We ran r2SCAN on a Σ9(114) grain boundary in Mo with O in hole 1 and C in hole 3 and found that its average segregation energy per defect is -1.96 eV, its grain-boundary energy γ$_{GB}$ is -0.87 J/m^2, its excess free volume is 0.730 Å and its specific resistance AR is 1.163 fΩ m².
When B hopping along Si¹⁺-Si¹⁺-O at a Si(110)/SiO2 interface, model A (entry 29: Si-Si 2.38 Å, Si-O-Si 143°) is calculated with HSE06 (VASP, on relaxed structures, hybrid on mesh: True), the E$_m$ is 1.27 eV.
We ran HSE06 + spin-orbit coupling on the Ge-site P impurity in the amorphous overlayer of the Ti$_{0.50}$(Si,Ge)0.50/Si$_{0.5}$Ge$_{0.5}$ contact (wide sample #4, site #6, neighbors Ti ×5, Ge ×1, Si ×1) and found that its segregation energy ΔE$_{seg}$ vs. bulk is -1.20 eV and its electron Schottky barrier shift Δφ$_{Bn}$ is 0.004 eV.
We ran CCSD(T) at the basis limit on H$_3$Si–Cl bond activation via AlI insertion and found that its insertion barrier relative to separated reactants is 68.25 kJ/mol and its overall reaction energy is -138.01 kJ/mol.
We ran HSE06 (CP2K, on a learned potential's structure) on the Si diffusion jump along the Si³⁺-O-Si⁴⁺ linkage at the +3.2% strained Si(110)/SiO$_2$ interface (model C, across 13, ∠Si-O-Si = 136°) and found that its net energy change on hopping is 0.02 eV.
When O on V(110) exposed to 1000 L O$_2$ at 250 K is calculated with kinetic Monte Carlo on r²SCAN (VASP), the O* coverage is 1 ML.
When oxygen on Ru(0001) at +0.8% strain is calculated with the mean of r²SCAN and BEEF-vdW, the adsorption energy ΔE_O at θ = 1/4 ML is -2.91 eV and the layer inversion energy for the two outermost layers under adsorbed oxygen is 0.00 eV/atom.
We ran r²SCAN (our DFT code, on a learned potential's structure, grain ang: 14, mesh ang: 32) on a Σ = 13 (320) boundary in molybdenum with two atoms missing (one from the expanded site, one from the compressed site) and found that its average segregation energy per defect is -1.85 eV and its grain-boundary energy γ$_{GB}$ is 3.048 J/m^2.